Computed values

compound	symmetry	functional	result	experiment
ThHg₃	P6₃/mmc, No. 194	r2SCAN meta-GGA	mass per unit volume 13.92 g/cm^3; E_hull (compound itself excluded from the hull) -34 meV per atom; cohesive energy of the solid 2.14 eV atom⁻¹; density of states at the Fermi level 0.52 per eV per atom	ThHg3 (Ni3Sn type, P63/mmc): density 14.39 g/cm³ (calculated from X-ray lattice parameters)
Cs₂PoSeS	Cc, No. 9	r2SCAN meta-GGA	mass per unit volume 5.05 g/cm^3; E_hull (compound itself excluded from the hull) 18 meV per atom; cohesive energy of the solid 2.80 eV atom⁻¹	-
H3AsO3	R-3	r2SCAN meta-GGA	mass per unit volume 2.68 g/cm^3; E_hull (compound itself excluded from the hull) 42 meV per atom; cohesive energy of the solid 3.71 eV atom⁻¹	-
Ca₃GeTe₄	R3m, No. 160	r2SCAN+rVV10	mass per unit volume 4.64 g/cm^3; E_hull (compound itself excluded from the hull) 26 meV per atom; cohesive energy of the solid 4.03 eV atom⁻¹	-
BaNb₂O₆	C2/m, No. 12	r2SCAN+rVV10	mass per unit volume 5.35 g/cm^3; E_hull (compound itself excluded from the hull) 112 meV per atom; cohesive energy of the solid 6.71 eV atom⁻¹	BaNb2O6 (orthorhombic): density 5.44 g/cm³ (298 K)
Mg₂InB₃	P6̄m2, No. 187	r2SCAN meta-GGA	mass per unit volume 4.19 g/cm^3; cohesive energy of the solid 4.20 eV atom⁻¹; density of states at the Fermi level 0.257 per eV per atom	-
BaPbSn₂O₆	Imm2, No. 44	r2SCAN meta-GGA	mass per unit volume 8.07 g/cm^3; cohesive energy of the solid 4.86 eV atom⁻¹	-
CaSnP2Se6	R3	r2SCAN meta-GGA	mass per unit volume 4.05 g/cm^3; E_hull (compound itself excluded from the hull) 36 meV per atom; cohesive energy of the solid 3.37 eV atom⁻¹	-
CaGa₃	Cmcm, No. 63	r2SCAN+rVV10	mass per unit volume 5.05 g/cm^3; E_hull (compound itself excluded from the hull) 1 meV per atom; cohesive energy of the solid 3.32 eV atom⁻¹; density of states at the Fermi level 0.25 per eV per atom	-
KCuHfS₃	Cmcm, No. 63	r2SCAN+rVV10	mass per unit volume 5.01 g/cm^3; E_hull (compound itself excluded from the hull) -91 meV per atom; cohesive energy of the solid 4.98 eV atom⁻¹	-
YbCd₂P₂	P3̄m1, No. 164	r2SCAN meta-GGA	mass per unit volume 7.00 g/cm^3; E_hull (compound itself excluded from the hull) -56 meV per atom; cohesive energy of the solid 2.91 eV atom⁻¹	-
BaZn13	Fm-3c	r2SCAN meta-GGA	mass per unit volume 7.24 g/cm^3; E_hull (compound itself excluded from the hull) -51 meV per atom; cohesive energy of the solid 1.73 eV atom⁻¹; density of states at the Fermi level 0.15 per eV per atom	-